DFT results

With r²SCAN, we obtain for the chromium uranium sulfide CrU2S6 in P21/c a cell volume per atom of 20.4 A^3/atom.
With r2SCAN+rVV10, we obtain for TeSe2 in P1 an E_f of 0.02 eV per atom.
Calculations on NiNCl2 in C2/m with r2SCAN+U+rVV10 yield a Curie point temperature of 15 K, a T_MFA of 69 K, a Weiss constant θ of 69 K and a magnon bandwidth of 30 meV.
Calculations on NaMg2(SO3)2(OH)·H2O in P-1 with HSE06 yield a calculated E_gap of 6.48 eV.
Calculations on Li2In2Se3S in C2 with r2SCAN+rVV10 yield an effective mass of electrons of 0.28 mₑ.
With r²SCAN, we obtain for the Y-Zn-Sn compound YZnSn in P63/mmc a cell volume per atom of 23.1 A^3/atom.
Calculations on ordered Hf0.5Ti0.5B2 in P6/mmm with r²SCAN yield a density of states at the Fermi level of 0.11 per eV per atom.
With r2SCAN+rVV10, we obtain for CeAg3Br2Cl6 in C2/m a bulk resistivity times mean free path along the axis where the product is largest of 68.6 ×10⁻¹⁶ Ω m².
Calculations on the magnesium gold germanide MgAu5Ge in P4/mmm with r²SCAN yield an absolute value of the nuclear quadrupole coupling constant of germanium of 26.8 MHz and a highest NQR transition frequency for Ge of 4.47 MHz.
With r2SCAN+U, we obtain for the lithium barium manganese oxide LiBaMnO3 in Cmcm a m*_DOS (electrons) of 4.6 mₑ, a conduction-band effective DOS at room temperature of 2.5e+20 cm^-3, a separation between the lowest conduction band and the next one of the same spin of 2.01 eV, a hole mass of 6.3 mₑ, a valence-band density-of-states effective mass of 9.8 mₑ and an effective density of states in the valence band at room temperature of 7.7e+20 cm^-3.
Calculations on the Ta-Mn-Ru compound Ta2Mn3Ru in P63/mmc with r²SCAN yield an absolute value of the nuclear quadrupole coupling constant of manganese of 10.5 MHz, a highest NQR transition frequency for Mn of 2.99 MHz, an electric field gradient Vzz at Ru of -1.44 ×10²¹ V/m², an electric field gradient asymmetry η at the ruthenium nucleus of 0.17, an absolute value of the nuclear quadrupole coupling constant of ruthenium of 16.0 MHz and a highest NQR transition frequency for Ru of 4.76 MHz.
With r²SCAN, we obtain for Ta4Fe7Si6 in Im-3m a minimum iron–silicon bond distance d_min of 2.36 Å and a minimum tantalum–iron bond distance d_min of 2.67 Å.
With r²SCAN, we obtain for the Y-Ru-Pt compound Y4Ru3Pt in Pmmm an average atomic basin volume of yttrium from Bader analysis of 14.3 Å^3, an average atomic basin volume of ruthenium from Bader analysis of 25.0 Å^3 and an average atomic basin volume of platinum from Bader analysis of 26.9 Å^3.
With r2SCAN+rVV10 shifted to the HSE06 gap, we obtain for Gd2H2IBr3 in P3m1 a direct absorption onset at α = 1 μm⁻¹ of 4.38 eV, a calculated onset energy in excess of the band gap Eg of 0.23 eV, a direct absorption onset at α = 10 μm⁻¹ of 5.02 eV, a direct optical absorption coefficient α at λ = 589 nm of 0.00 per μm and an ideal solar cell efficiency for a 0.5 μm thick absorber with direct absorption only of 0.0 %.
With r2SCAN+U, we obtain for the potassium plutonium tin fluoride KPuSnF6 in P3 an average atomic basin volume of potassium from Bader analysis of 18.5 Å^3, an average atomic basin volume of plutonium from Bader analysis of 17.3 Å^3, an average atomic basin volume of tin from Bader analysis of 18.9 Å^3 and an average atomic basin volume of fluorine from Bader analysis of 14.0 Å^3.
With r2SCAN+U, we obtain for the potassium strontium plutonium oxide KSr2PuO5 in Immm an absolute value of the nuclear quadrupole coupling constant of strontium of 45.1 MHz and a highest NQR transition frequency for Sr of 7.33 MHz.